According to transition-state theory on HSE06-D3(BJ)//r2SCAN+rVV10, the reaction SiH2Br2(g) → SiH2Br* + Br* (dissociative adsorption; the two halves go to the two atoms of one dimer) at whichever two nearby dimer atoms give the lowest path (bare Si and bare Si) on clean Si(001)-(2×1) (periodic surface cell, 2.36 nm²) (remark: r2SCAN+rVV10 missed its lab check on barriers) has a log10 of the surface reaction rate constant in s⁻¹, starting from the adsorbed state, at 1000 °C of 11.5.
At the transition-state theory on HSE06-D3(BJ)//r2SCAN+rVV10 level, the reaction O-Ni(C5H5)* + HCOOH → O-Ni(O2CH)* + CpH (co-reactant's ligand exchange; following O-H* + NiCp2 → O-Ni(C5H5)* + CpH; the grafted Ni is bonded to one O of the surface) on silanol-terminated SiO2(101) in the α-cristobalite structure, α_OH = 4.9 OH/nm² (single silanols only) (periodic surface cell, 1.63 nm²) (remark: r2SCAN+rVV10 missed its lab check on barriers; a barrierless path may exist; a higher saddle may lie on the way; a spin crossing wasn't calculated; the products lie above the transition state) shows a log10 of the surface reaction rate constant in s⁻¹, starting from the adsorbed state, at 300 °C of 1.8 and a log10 of the surface reaction rate constant in s⁻¹, starting from the adsorbed state, at 400 °C of 3.3.
At the transition-state theory on HSE06-D3(BJ)//r2SCAN+rVV10 level, the reaction N-H* + InEt3 → N-InEt2* + C2H6 (first ligand exchange) on (0001) face of β-Si3N4 bearing 6.0 NH2 and 6.0 NH per 100 Å² (slab area 1.50 nm² per cell) (remark: r2SCAN+rVV10 missed its lab check on barriers) shows a base-10 logarithm of the forward reaction rate constant (s⁻¹) from the adsorbed complex at 100 °C of -3.7, a base-10 logarithm of the forward reaction rate constant (s⁻¹) from the adsorbed complex at 200 °C of -0.2, a base-10 logarithm of the forward reaction rate constant (s⁻¹) from the adsorbed complex at 300 °C of 2.1 and a base-10 logarithm of the forward reaction rate constant (s⁻¹) from the adsorbed complex at 400 °C of 3.7.